Computed values

| crystal | symmetry | case | theory | remark | result |
|---|---|---|---|---|---|
| Co3Zn | R-3m, No. 166 | - | r2SCAN | - | calculated band gap 0.00 eV |
| Ni3AuZn | C2/c, No. 15 | - | PET-OMat-S (machine-learned potential) | - | shear modulus (Hill average) 48.45 GPa; Young's modulus (Hill average) 132.3 GPa; Poisson's ratio (Hill average) 0.365; longitudinal speed of sound in a polycrystal 4.464 km/s; transverse speed of sound in a polycrystal 2.057 km/s; elastic Debye temperature 295.6 K |
| Pt8Al | I4/mmm, No. 139 | - | SCAN | - | density of states within about 0.2 eV of the Fermi level 0.835 states/eV per atom |
| Zr2FeNi9 | P4/mmm, No. 123 | - | EAM (force field) | - | volume 12.1 Å³/atom |
| Hf2Ti2Cr3N7 | R3m, No. 160 | at 12 GPa | PBEsol+DMFT | - | largest lasting moment of a d shell in the paramagnet 1.802 μB; largest instantaneous moment of a d shell 2.373 μB |
| FeNi7B4 | Cmm2, No. 35 | - | r2SCAN | doubtful: it includes the strain energy of another functional's geometry | formation energy -0.24 eV/atom |
| Sc4CoCu3 | P4/mmm, No. 123 | - | MACE-MPA-0 (machine-learned potential) | - | bulk modulus 86 GPa |
| InVO4 | I4_1/a, No. 88 | shear strain of +4.5% between the [100] and [001] directions | HSE06 | - | mean electron effective mass 1.02 m_e |
| Y2ZnMnO6 | C2/m, No. 12 | ferromagnetic (010) planes stacked antiferromagnetically | PBEsol | - | calculated band gap 1.67 eV |
| MgCdS2 | P4/mmm, No. 123 | - | PBEsol | - | elastic constant C44 40.84 GPa; Poisson's ratio (Hill average) 0.272; longitudinal speed of sound in a polycrystal 5.642 km/s; transverse speed of sound in a polycrystal 3.156 km/s; elastic Debye temperature 393.8 K |
| Ba4AsCl5 | Immm, No. 71 | - | LDA | doubtful: it includes the strain energy of another functional's geometry | formation energy -2.35 eV/atom |
| Ba4Ti3O10 | I4/mmm, No. 139 | lattice fixed to that of Ba4Ge3O10 | r2SCAN | - | hole mass (harmonic mean over directions) 1.636 m_e |
| TaRhPtZn | I-4m2, No. 119 | - | OFR2 | doubtful: it includes the strain energy of another functional's geometry | formation energy -0.61 eV/atom |
| Ga3Al2P4Sb | R3m, No. 160 | (11-20) plane strained biaxially by -0.75% | r2SCAN | - | strain normal to the (11-20) plane 0.435 % |
| Ge2Si3 | Imma | +2% biaxial strain in the (010) plane | HSE06 | - | calculated smallest direct gap 0.977 eV |
| LaPdInGa2 | Imm2, No. 44 | - | PET-OMat-S (machine-learned potential) | - | shear modulus (Hill average) 26.99 GPa; Young's modulus (Hill average) 72.21 GPa; Poisson's ratio (Hill average) 0.337; longitudinal speed of sound in a polycrystal 3.829 km/s; transverse speed of sound in a polycrystal 1.897 km/s; elastic Debye temperature 225.8 K |